DFT results

HSE06+D3(BJ) predicts that Mg4Se2I3Br in Cm, no. 8 (remark: doubtful: it includes the strain energy of another functional's geometry) has an energy of mixing from Mg2SeI2 and Mg2SeBr2 in the P-3m1 structure of 3.830 meV/atom.